Calculations on an H atom (neighbours Zn at 1.68 Å (which has 3 O), Zn at 1.68 Å (3 O); nearest O at 2.87 and 2.94 Å) at an O vacancy holding one H (charge 0; as H on metal; the missing O was bonded to 1 In and 2 Zn; nearest metals Zn at 1.6 Å, Zn at 2.0 Å, In at 2.1 Å, Zn at 3.8 Å and In at 4.0 Å) in InGaZnO4 in a low-density amorphous state at 5.24 g/cm³ with LAK on r2SCAN geometries (remark: a learned potential made the glass; it may ionize in a larger cell; this form is never the stable one in HSE06) yield a spin-up minus spin-down s-electron count in the atomic PAW sphere of 0.026 electrons. With r2SCAN, we obtain for an In atom (neighbours O at 2.07, 2.09, 2.14, 2.24 and 2.28 Å; nearest metal In at 3.23 Å; 2.23 Å from the defect) at an O vacancy with one H 3.5 Å away (charge 0; as H on metal; the missing O was bonded to 1 In, 1 Ga and 2 Zn; the metals nearest to the vacant site are In at 1.7 Å, In at 2.2 Å, In at 2.3 Å, Zn at 2.9 Å and Ga at 3.4 Å) in amorphous In-Ga-Zn-O (In:Ga:Zn = 4:2:3) (remark: a learned potential made the glass; this form is never the stable one in HSE06) a spin-up minus spin-down s-electron count in the atomic PAW sphere of 0.002 electrons, a n_p↑ − n_p↓ within the atomic PAW sphere of 0.005 electrons and an atomic d spin population ρ_d within the PAW radius of 0.006 electrons. With LAK on r2SCAN geometries, we obtain for an O atom (neighbours Ga at 1.87 Å (which has 5 O), Ga at 1.91 Å (3 O), Zn at 1.98 Å (4 O); 2.33 Å from the defect) at an O vacancy holding one H (charge 0; as H on metal; the missing O was bonded to 2 Ga and 2 Zn; nearest metals Ga at 1.7 Å, Ga at 1.9 Å, Zn at 2.2 Å, Zn at 2.4 Å and Zn at 3.5 Å) in amorphous Ga-Zn oxide (Ga:Zn = 1:1) (remark: a learned potential made the glass; this form is never the stable one in HSE06) a spin-up minus spin-down s-electron count in the atomic PAW sphere of 0.005 electrons and a n_p↑ − n_p↓ within the atomic PAW sphere of 0.053 electrons. With LAK on r2SCAN geometries, we obtain for an O atom (neighbours In at 2.10 Å (which has 4 O), In at 2.11 Å (6 O), In at 2.12 Å (5 O), Zn at 2.49 Å (5 O); 3.54 Å from the defect) at an O vacancy holding one H (charge 0; as H on metal; the missing O was bonded to 2 In and 1 Ga; nearest metals In at 2.1 Å, Ga at 2.2 Å, In at 2.4 Å, Zn at 3.8 Å and In at 3.9 Å) in amorphous In-Ga-Zn-O (In:Ga:Zn = 10:1:1) (remark: a learned potential made the glass; it may ionize in a larger cell; this form is never the stable one in HSE06) a spin-up minus spin-down s-electron count in the atomic PAW sphere of 0.005 electrons and a n_p↑ − n_p↓ within the atomic PAW sphere of 0.065 electrons. Calculations on a Ga atom (neighbours O at 1.85, 1.87, 1.88 and 1.88 Å; nearest metal Ga at 2.98 Å; 5.17 Å from the defect) at an O vacancy with one H 2.8 Å away (charge 0; as H on metal; the missing O was bonded to 1 In and 2 Ga; the metals nearest to the vacant site are Ga at 2.1 Å, In at 2.2 Å, Ga at 2.6 Å, In at 2.8 Å and Ga at 3.2 Å) in amorphous In-Ga oxide (In:Ga = 1:5) with r2SCAN (remark: a learned potential made the glass; this form is never the stable one in HSE06) yield a spin-up minus spin-down s-electron count in the atomic PAW sphere of 0.003 electrons, a n_p↑ − n_p↓ within the atomic PAW sphere of 0.002 electrons and an atomic d spin population ρ_d within the PAW radius of 0.001 electrons. Calculations on an O atom (neighbours Ga at 1.80 Å (which has 4 O), Ga at 1.85 Å (4 O), Zn at 1.97 Å (4 O); 2.37 Å from the defect) at an O vacancy (charge +1; the missing O was bonded to 2 Ga and 1 Zn; nearest metals Ga at 1.7 Å, Zn at 2.3 Å, Ga at 3.1 Å, Ga at 3.3 Å and Ga at 3.4 Å) in amorphous gallium-zinc oxide (2:1 Ga:Zn) with HSE06 on r2SCAN geometries (remark: a learned potential made the glass; it may ionize in a larger cell; this form is never the stable one in HSE06) yield a spin-up minus spin-down s-electron count in the atomic PAW sphere of 0.011 electrons and a n_p↑ − n_p↓ within the atomic PAW sphere of 0.054 electrons. Calculations on an In atom (neighbours O at 2.12, 2.18, 2.19, 2.26, 2.31 and 2.46 Å; nearest metal In at 3.40 Å; 4.68 Å from the defect) at an O vacancy with one H 2.6 Å away (charge 0; as H on metal; the missing O was bonded to 3 In; the metals nearest to the vacant site are In at 2.0 Å, In at 2.1 Å, In at 2.3 Å, Zn at 3.3 Å and Zn at 3.3 Å) in amorphous indium-zinc oxide (5:1 In:Zn) with r2SCAN (remark: a learned potential made the glass; it may ionize in a larger cell; this form is never the stable one in HSE06) yield a spin-up minus spin-down s-electron count in the atomic PAW sphere of 0.003 electrons, a n_p↑ − n_p↓ within the atomic PAW sphere of 0.001 electrons and an atomic d spin population ρ_d within the PAW radius of 0.000 electrons.